Computed values

HSE run on chromatite (CaCrO4) (remark: doubtful: it includes the strain energy of another functional's geometry) finished: heat of formation = -2.2 eV atom⁻¹; vs expt.: formation enthalpy -1379 kJ/mol (298.15 K)
GGA-PBEsol run on half-Heusler HfPtGe (F-43m) finished: heat of formation = -1.0 eV atom⁻¹